Computed values

α-W2C (space group P-3m1) was studied in GGA-PBEsol, where its density equals 17.04 g/cm³, its mean distance to the nearest neighbour equals 2.113 Å, its lattice constant a equals 3.032 Å, its lattice constant c equals 4.649 Å and its shortest distance from W to another atom equals 2.113 Å. In experiments on it, the density is 17.34 g/cm³ (Mo2C type, x-ray) and a = 2.98, c = 4.71 Å (Cd(OH)2 type, electron diffraction).
ZnSiO3 (space group Cm) was studied in GGA-PBEsol, where its density equals 4.721 g/cm³, its mean distance to the nearest neighbour equals 1.742 Å, its lattice constant a equals 11.94 Å, its lattice constant b equals 2.812 Å, its lattice constant c equals 6.214 Å and its β of the conventional cell equals 107.4 °. In the lab, ZnSiO3 (ilmenite, R-3) shows a density of 5.253 g/cm³ (X-ray density, powder X-ray diffraction).
Within GGA-PBE, the strontium titanium tin oxide Sr2TiSnO6 (space group P4/mmm) is found to have a density of 5.556 g/cm³, a mean distance to the nearest neighbour of 2.147 Å, a lattice constant a of 4.036 Å, a lattice constant c of 8.034 Å and a mean distance from the Ti site to its 6 nearest neighbours of 1.990 Å.
Within PBE+D3(BJ), InB5N6 (space group P-6m2) is found to have a density of 3.108 g/cm³, a mean distance to the nearest neighbour of 1.628 Å, a lattice constant a of 2.819 Å, a lattice constant c of 19.63 Å and a mean distance from the In site to its 3 nearest neighbours of 1.628 Å.
LiBiO3 (lithium bismuthate) (space group R-3) was studied in r²SCAN, where its density equals 7.050 g/cm³, its mean distance to the nearest neighbour equals 2.089 Å, its lattice constant a equals 5.457 Å, its lattice constant c equals 14.46 Å and its mean distance from the Bi site to its 6 nearest neighbours equals 2.119 Å.
ordered Sn0.625Ge0.375 (space group P-43m) was studied in GGA-PBEsol, where its density equals 5.611 g/cm³, its mean distance to the nearest neighbour equals 2.679 Å, its lattice constant a equals 6.216 Å and its mean distance from the Sn site to its 4 nearest neighbours equals 2.709 Å.
intermetallic Cu2ScPd (space group P4/mmm) was studied in GGA-PBEsol, where its density equals 8.026 g/cm³, its mean distance to the nearest neighbour equals 2.720 Å, its lattice constant a equals 3.847 Å, its lattice constant c equals 3.893 Å and its mean distance from the Sc site to its 14 nearest neighbours equals 2.891 Å.
CdLa2P2Te (space group P-6m2) was studied in GGA-PBE, where its density equals 4.612 g/cm³, its mean distance to the nearest neighbour equals 2.736 Å, its lattice constant a equals 4.592 Å, its lattice constant c equals 11.43 Å and its mean distance from the Cd site to its 2 nearest neighbours equals 2.407 Å.
Al7Mo (space group Pm-3) was studied in GGA-PBEsol, where its density equals 3.741 g/cm³, its mean distance to the nearest neighbour equals 2.548 Å, its lattice constant a equals 5.019 Å and its mean distance from the Al site to its first shell of neighbours equals 2.904 Å.
BiInO3 (bismuth indate) (space group R32) was studied in GGA-PBEsol, where its density equals 8.438 g/cm³, its mean distance to the nearest neighbour equals 2.225 Å, its lattice constant a equals 5.792 Å, its lattice constant c equals 15.11 Å and its mean distance from the Bi site to its 6 nearest neighbours equals 2.383 Å.
Within GGA-PBE, zinc-blende gallium(III) nitride (space group F-43m) is found to have a density of 5.892 g/cm³, a mean distance to the nearest neighbour of 1.972 Å, a lattice constant a of 4.553 Å and a mean distance from the N site to its 4 nearest neighbours of 1.972 Å. Experiment gives it a density of 6.095 g/cm³ (zincblende) and a = 4.5 Å (cubic).
the magnesium palladium arsenide Mg3Pd3As4 (space group P-43m) was studied in GGA-PBEsol, where its density equals 5.511 g/cm³, its mean distance to the nearest neighbour equals 2.545 Å, its lattice constant a equals 5.930 Å and its mean distance from the Pd site to its 4 nearest neighbours equals 2.449 Å.
Within r²SCAN, CuAu-type In0.5Ga0.5P is found to have a density of 4.468 g/cm³, a mean distance to the nearest neighbour of 2.426 Å, a lattice constant a of 4.003 Å, a lattice constant c of 5.716 Å and a mean distance from the P site to its 4 nearest neighbours of 2.461 Å.
Hf2SnSe4Te2 (space group P3m1) was studied in r2SCAN+D3(BJ), where its density equals 7.102 g/cm³, its mean distance to the nearest neighbour equals 2.751 Å, its lattice constant a equals 3.833 Å, its lattice constant c equals 19.24 Å and its mean distance from the Sn site to its 6 nearest neighbours equals 2.716 Å.
cubic aluminium phosphide (biaxially strained by -1% in the (001) plane) was studied in GGA-PBEsol, where its density equals 2.377 g/cm³, its mean distance to the nearest neighbour equals 2.361 Å, its shortest distance from P to its first shell of neighbours equals 2.361 Å, its longest distance from P to its first shell of neighbours equals 2.361 Å and its strain normal to the (001) plane equals 1.019 %. In experiments on unstrained AlP (cubic, F-43m), the density is 2.4 g/cm³ (300 K).
Within GGA-PBE, B2 PtAl (space group Pm-3m) (-0.75% biaxial strain in the (001) plane) is found to have a density of 12.52 g/cm³, a mean distance to the nearest neighbour of 2.675 Å, a shortest distance from Pt to its first shell of neighbours of 2.675 Å, a longest distance from Pt to its first shell of neighbours of 2.675 Å and a strain normal to the (001) plane of 1.417 %. Experiment gives unstrained PtAl (P213) a density of 12.8 g/cm³ (X-ray).